DFT results

Compound; Symmetry; Method; Result; observed
BaSrSbI; #160; r²SCAN+rVV10; "conduction-band effective mass parallel to the ab plane 0.52 m_e; electron m* (∥ c) 0.83 m_e"; -
Cs2AmO2F4; C2/m; r²SCAN; electron mass 2° off the ab-plane normal 36 m_e; -
C4H12O3P2; #15; r²SCAN+rVV10; "electron effective mass along [010] 0.60 m_e; mn* at 5° to the bc-plane normal 0.61 m_e; electron effective mass in a direction tilted 5 degrees from the c axis 0.67 m_e"; -
K3InSb2; #72; r²SCAN+rVV10; "electron m* (∥ a) 0.55 m_e; electron m* (∥ c) 0.64 m_e; electron effective mass along [010] 0.77 m_e"; -
C18H12N6; #2; r²SCAN+rVV10; "electron m* at 14° relative to [11−1] 4.6 m_e; electron m* at 18° relative to [011] 5.3 m_e; electron m* at 28° relative to [1−10] 14 m_e"; -
NbTcO4; #109; r²SCAN; "conduction-band effective mass parallel to the ab plane 2.1 m_e; electron m* (∥ c) 7.1 m_e"; -
LaSF; #194; r²SCAN; "conduction-band effective mass parallel to the ab plane 1.3 m_e; electron m* (∥ c) 2.0 m_e"; -
Na3Tl3CrBr8; #12; r²SCAN+U+rVV10; "electron effective mass along [010] 2.1 m_e; electron m* (∥ c) 2.2 m_e; electron effective mass m* parallel to the reciprocal axis a* 44 m_e"; -
Rb3ReBr2F6; C2/m; r²SCAN; electron m* (∥ c) 3.7 m_e; -
Mn2ZrSe4; #91; r²SCAN; "conduction-band effective mass parallel to the ab plane 0.42 m_e; electron m* (∥ c) 0.37 m_e"; -
C10H8F3NO3S; #4; r²SCAN+rVV10; "electron m* at 14° relative to [10−1] 3.4 m_e; electron effective mass along [010] 5.8 m_e; electron m* at 21° relative to [101] 6.3 m_e"; -
YbThSi2O7; C2; r²SCAN; "electron effective mass in a direction tilted 13 degrees from the c axis 0.67 m_e; mn* at 13° to the bc-plane normal 0.85 m_e; electron effective mass along [010] 0.87 m_e"; -
3R-MoS2; R3m; r²SCAN+rVV10; "conduction-band effective mass parallel to the ab plane 0.56 m_e; electron m* (∥ c) 1.6 m_e"; MoS2 (P63/mmc): electron mass = 0.85 m_e (approximate, electron-doped surface layer, density of order 1e13 cm-2, ARPES)
Ba(SH)I; #186; r²SCAN+rVV10; "conduction-band effective mass parallel to the ab plane 0.82 m_e; electron m* (∥ c) 0.67 m_e"; -
GeO; #87; r²SCAN+rVV10; "conduction-band effective mass parallel to the ab plane 2.9 m_e; electron m* (∥ c) 0.37 m_e"; -
Na3Ca2EuBiSb2; #38; r²SCAN+rVV10; "electron m* (∥ a) 0.11 m_e; electron m* (∥ c) 0.68 m_e; electron effective mass along [010] 0.99 m_e"; -
Li2Ba2PuO6; #166; r²SCAN; conduction-band effective mass parallel to the ab plane 27 m_e; -
LiAgBr4; #15; r²SCAN+rVV10; "electron m* (∥ a) 0.87 m_e; electron effective mass along [010] 1.5 m_e; effective mass of electrons along the ab-plane normal 15 m_e"; -
C14H12O2S2; #2; r²SCAN+rVV10; "electron m* (∥ c) 1.9 m_e; effective mass of electrons normal to the (010) plane 12 m_e; electron mass 5° off the a-axis 28 m_e"; -
Rb2AgZnF6; #139; r²SCAN; "conduction-band effective mass parallel to the ab plane 3.0 m_e; electron m* (∥ c) 6.5 m_e"; -
RaAlSi5O2N7; #1; r²SCAN; "electron m* at 22° relative to [11−1] 0.39 m_e; electron m* at 18° relative to [101] 0.41 m_e; electron m* at 30° relative to [1−1−1] 0.45 m_e"; -
C13H17N7O; #2; r²SCAN+rVV10; "electron mass 5° off the ab-plane normal 3.4 m_e; electron mass 17° off the a-axis 21 m_e; effective mass of electrons (17° from the normal to the a–c plane) 34 m_e"; -
C8H16CuIN4S2; #15; r²SCAN+rVV10; "electron effective mass in a direction tilted 2 degrees from the c axis 1.4 m_e; electron effective mass along [010] 3.7 m_e; mn* at 2° to the bc-plane normal 30 m_e"; -
K9Y3Si12O32F2; P-1; r²SCAN; "effective mass of electrons (9° from the normal to the a–c plane) 0.52 m_e; electron m* at 5° relative to [10−1] 0.53 m_e; electron m* at 27° relative to [101] 0.54 m_e"; -